Calculated properties

gas-phase ligand exchange Cu(acac)2 + Si2H6 → CuH(acac) + CH3C(O)CHC(CH3)OSiH2SiH3, acac: acetylacetonate by ωB97X-D3(BJ) => internuclear separation of the reacting Cu–O bond in the first reactant 1.92 angstrom, Mayer bond index for the Cu-O bond that reacts in the first reactant 1.16, Hirshfeld stockholder charge of the first reactant's copper atom 0.65 e, R_Si–H (reacting bond in reactant 2) 1.49 angstrom, Mayer bond order of the reacting Si-H bond in the second reactant 0.95, second reactant's Hirshfeld charge on the reaction-site silicon atom 0.2 e
product complex of the gas-phase protolysis Cu(hfac)(cod) + HCl → Cu(cod)Cl + Hhfac, singlet; Hhfac: hexafluoroacetylacetone (enol), cod: 1,5-cyclooctadiene, hfac: hexafluoroacetylacetonate by ωB97X-D3(BJ) => scissile Cu–O bond distance 2.18 angstrom, bond order (Mayer) of the Cu–O bond broken on going from reactants to products 0.18, scissile H–Cl bond distance 1.98 angstrom, bond order (Mayer) of the H–Cl bond broken on going from reactants to products 0.23, Cu–Cl separation for the bond created by the reaction 2.22 angstrom, Mayer bond order of the Cu–Cl bond formed in the reaction 0.68